Calculated properties

r2SCAN predicts that interstitial O in amorphous In-Ga-Zn oxide (In:Ga:Zn = 2:3:1) (charge -2, as an oxide ion, with O bonded to Ga at 1.88 Å, Ga at 1.94 Å, Ga at 1.98 Å, In at 2.54 Å) (remark: a learned potential made the glass) has a harmonic frequency of the defect's highest localized mode with the host clamped of 603 cm^-1 and a net Bader charge of that oxygen atom of -1.33 e.

r2SCAN gives interstitial F in a-InGaZnO4 cooled at a rate of 270 K ps⁻¹ (charge -1, as a fluoride ion, with F bonded to In at 2.17 Å, In at 2.17 Å, Zn at 2.27 Å) (remark: a learned potential made the glass) a harmonic frequency of the defect's highest localized mode with the host clamped of 398 cm^-1 and a net Bader charge of that fluorine atom of -0.78 e.

r2SCAN predicts that F_O in amorphous In-Ga-Zn-O (In:Ga:Zn = 3:1:2) (charge +1, as a fluoride ion, with F bonded to Ga at 1.96 Å, Zn at 2.25 Å, In at 2.25 Å, Zn at 2.32 Å) (remark: a learned potential made the glass) has a harmonic frequency of the defect's highest localized mode with the host clamped of 383 cm^-1 and a net Bader charge of that fluorine atom of -0.80 e.

r2SCAN predicts that interstitial O in amorphous In-Ga oxide (In:Ga = 1:1) (charge -2, as an oxide ion, with O bonded to Ga at 1.99 Å, Ga at 2.02 Å, Ga at 2.09 Å, In at 2.22 Å) (remark: a learned potential made the glass) has a harmonic frequency of the defect's highest localized mode with the host clamped of 525 cm^-1 and a net Bader charge of that oxygen atom of -1.32 e.